DFT (r2SCAN) gives a zirconium dopant on a calcium site in Ag16Ca6N (space group Im-3m) (1 out of 12) an energy of substitution of 0.9 eV.
PBEsol+D3 predicts that Al substituting for Ga (site 2 of 2) in InGa3As2Sb2 (space group C2) (1 in 12) (remark: doubtful: it includes the strain energy of another functional's geometry) has an energy of substitution of -0.1 eV.
DFT-PBEsol gives a zinc dopant on an indium site in AlGa3In4Se8 (space group P-42m) (1 out of 8) an energy of substitution of 0.7 eV.
DFT (r2SCAN) predicts that a silver dopant on a zinc site in ZnCaBa (space group P4/nmm) (1 out of 8) has an energy of substitution of -0.1 eV.